AlBN2 [Imm2, orthorhombic], -0.8% [010] uniaxial strain by PBE+D3(BJ) → theoretical band gap 2.37 eV
lithium tetrabromogallate [Cmmm, orthorhombic], keeping the LiAlBr4 lattice by GW (G0W0@PBE) → theoretical band gap 2.93 eV
Cu2InGaO4 [P-3m1, trigonal], -1% [0001] uniaxial strain by LDA → theoretical band gap 0.54 eV
LaPtSb [P-6m2, hexagonal] by r2SCAN → theoretical band gap 0.00 eV
manganese(II) selenide [Fm-3m, cubic] by HSE06 → theoretical band gap 0.00 eV [measured: MnSe (NaCl type, Fm-3m): band gap 2.5 eV]
EuGaO3 [C2/m, monoclinic] by PBEsol → theoretical band gap 0.00 eV
rock-salt tin(II) telluride, at 0.5 GPa by PBE0 (remark: doubtful: the run may have ended in a false, metastable or unconverged electronic or spin state) → theoretical band gap 0.56 eV [measured: SnTe (NaCl type, Fm-3m) at ambient pressure: band gap 0.18 eV (at L)]
antifluorite K2Se [Fm-3m], -1.5% biaxial strain in the (001) plane by r2SCAN → theoretical band gap 2.56 eV
GaTe, sheet, on the lattice of GaSe by HSE06@PBE → theoretical band gap 1.31 eV
orthorhombic tridymite (SiO2) [C2221], +4.5% uniaxial strain along [010] by PBEsol → theoretical band gap 5.48 eV [measured: unstrained SiO2 (phase not stated): band gap 9.0 eV (300 K)]
BaAgBi [P63/mmc], at 0.5 GPa by HSE06 → theoretical band gap 0.00 eV
8H-ZnS [P63mc], -4.5% biaxial strain in the (0001) plane, other dimensions held by HSE06@PBE → theoretical band gap 3.70 eV [measured: unstrained ZnS (8H, P63mc): band gap 3.83 eV]
Zn4Se3Te [P3m1, trigonal] by PBEsol+D3 → theoretical band gap 0.52 eV
Sr2HfNbO6 [I4/m, tetragonal] by LDA → theoretical band gap 0.00 eV
AlInO3 [R3c, rhombohedral], (0001) plane strained biaxially by -0.8% by HSE06@PBE → theoretical band gap 4.12 eV
In7As3PSb3 [P1, triclinic] by HSE06+D3(BJ) → theoretical band gap 0.16 eV